DFT results

| Crystal | Space group | System | Functional | Result |
|---|---|---|---|---|
| CuBe2BS4 | Pmn21 | - | strained cells' stresses (r²SCAN) | longitudinal elastic stiffness given to AMSET 200 GPa |
| ZnB2S4 | I-4 | temperature: 300, carriers: holes, doping: 19 | r²SCAN | longitudinal elastic stiffness given to AMSET 161 GPa |
| BeO | Pbam | temperature: 300, bands: hse06, carriers: holes, doping: 19 | strained cells' stresses (r²SCAN) | longitudinal elastic stiffness given to AMSET 424 GPa |
| ordered GeSb0.5P1.5 | Pnma, No. 62 | temperature: 300, bands: hse06, carriers: holes, doping: 19 | strained cells' stresses (r²SCAN) | longitudinal elastic stiffness given to AMSET 43 GPa |
| BeZnS2 | I-42d, No. 122 | temperature: 300, bands: hse06, carriers: holes, doping: 19 | strained cells' stresses (r²SCAN) | longitudinal elastic stiffness given to AMSET 154 GPa |
| GaPN2 | Cc, No. 9 | - | strained cells' stresses (r²SCAN) | longitudinal elastic stiffness given to AMSET 254 GPa |
| LiRhSeS | P3m1 | temperature: 300, bands: hse06, carriers: holes, doping: 19 | strained cells' stresses (r²SCAN) | longitudinal elastic stiffness given to AMSET 117 GPa |
| LuSI | Pmmn, No. 59 | temperature: 300, carriers: holes, doping: 19 | strained cells' stresses (r²SCAN+rVV10) | longitudinal elastic stiffness given to AMSET 47 GPa |
| GeSb2I2 | R-3m, No. 166 | temperature: 300, bands: hse06, carriers: holes, doping: 19 | strained cells' stresses (r²SCAN+rVV10) | longitudinal elastic stiffness given to AMSET 35 GPa |
| TaKN2 | Pna2_1, No. 33 | temperature: 300, bands: hse06, carriers: holes, doping: 19 | strained cells' stresses (r²SCAN) | longitudinal elastic stiffness given to AMSET 100 GPa |
| SnKGeH | P3m1, No. 156 | temperature: 300, bands: hse06, carriers: electrons, doping: 19 | strained cells' stresses (r²SCAN) | longitudinal elastic stiffness given to AMSET 49 GPa |
| ThH2I2 | P-3m1 | temperature: 300, carriers: holes, doping: 19 | strained cells' stresses (r²SCAN+D4) | longitudinal elastic stiffness given to AMSET 60 GPa |
| Be2GeO4 | I-42d, No. 122 | temperature: 300, bands: hse06, carriers: electrons, doping: 19 | strained cells' stresses (r²SCAN) | longitudinal elastic stiffness given to AMSET 329 GPa |
| CuY2KS4 | Cmcm, No. 63 | temperature: 300, bands: hse06, carriers: holes, doping: 19 | strained cells' stresses (r²SCAN) | longitudinal elastic stiffness given to AMSET 104 GPa |
| ZnBe2S3 | Pmn21 | temperature: 300, bands: hse06, carriers: holes, doping: 19 | strained cells' stresses (r²SCAN) | longitudinal elastic stiffness given to AMSET 162 GPa |
| YP5 | P21/m | temperature: 300, bands: hse06, carriers: holes, doping: 19 | strained cells' stresses (r²SCAN) | longitudinal elastic stiffness given to AMSET 132 GPa |
| La2GeI2 | R-3m, No. 166 | temperature: 300, bands: hse06, carriers: holes, doping: 19 | strained cells' stresses (r²SCAN+rVV10) | longitudinal elastic stiffness given to AMSET 43 GPa |
| rhombohedral BaTiO3 | R3m | temperature: 300, bands: hse06, carriers: holes, doping: 19 | strained cells' stresses (r²SCAN) | longitudinal elastic stiffness given to AMSET 184 GPa |
| chrysoberyl (beryllium aluminate) | - | temperature: 300, bands: hse06, carriers: holes, doping: 19 | strained cells' stresses (r²SCAN) | longitudinal elastic stiffness given to AMSET 454 GPa |
| YLuCBr2 | P3m1, No. 156 | temperature: 300, bands: hse06, carriers: electrons, doping: 19 | strained cells' stresses (r²SCAN+rVV10) | longitudinal elastic stiffness given to AMSET 76 GPa |
| Ga2MgTe4 | P-42m, No. 111 | temperature: 300, carriers: electrons, doping: 19 | strained cells' stresses (r²SCAN+rVV10) | longitudinal elastic stiffness given to AMSET 58 GPa |
| Ga2ZnP4 | P2_1, No. 4 | temperature: 300, carriers: holes, doping: 19 | r²SCAN | longitudinal elastic stiffness given to AMSET 144 GPa |
| LiKS | P4/nmm, No. 129 | - | strained cells' stresses (r²SCAN) | longitudinal elastic stiffness given to AMSET 56 GPa |
| BeICl | I2_12_12_1, No. 24 | temperature: 300, bands: hse06, carriers: holes, doping: 19 | strained cells' stresses (r²SCAN) | longitudinal elastic stiffness given to AMSET 32 GPa |
| GeP2 | Pnma | temperature: 300, bands: hse06, carriers: holes, doping: 19 | strained cells' stresses (r²SCAN) | longitudinal elastic stiffness given to AMSET 45 GPa |
| zinc-blende CdTe | F-43m | temperature: 300, bands: hse06, carriers: electrons, doping: 19 | strained cells' stresses (r²SCAN) | longitudinal elastic stiffness given to AMSET 59 GPa |
| HfCaBr6 | P-31m, No. 162 | - | strained cells' stresses (r²SCAN+D3) | longitudinal elastic stiffness given to AMSET 17 GPa |
| ZnNaPS4 | I-4, No. 82 | - | r²SCAN | longitudinal elastic stiffness given to AMSET 42 GPa; electronic dielectric constant supplied to AMSET 4.2; DC dielectric constant specified in the AMSET settings 7.6; effective polar phonon energy 24 meV; hole deformation potential 0.8 eV; fraction of hole scattering due to polar phonons in the pure crystal at 300 K 84 % |
| AgBI4 | I-4, No. 82 | temperature: 300, bands: hse06, carriers: holes, doping: 19 | strained cells' stresses (r²SCAN+rVV10) | longitudinal elastic stiffness given to AMSET 25 GPa |
| PtPdSeBr2 | Cm, No. 8 | temperature: 300, bands: hse06, carriers: electrons, doping: 19 | strained cells' stresses (r²SCAN+rVV10) | longitudinal elastic stiffness given to AMSET 47 GPa |
| TaHS2 | P6_3/mmc, No. 194 | temperature: 300, bands: hse06, carriers: holes, doping: 19 | strained cells' stresses (r²SCAN+rVV10) | longitudinal elastic stiffness given to AMSET 110 GPa |
| ordered Na0.5Li0.5CoS2 | P-3m1, No. 164 | temperature: 300, bands: hse06, carriers: holes, doping: 19 | strained cells' stresses (r²SCAN) | longitudinal elastic stiffness given to AMSET 149 GPa |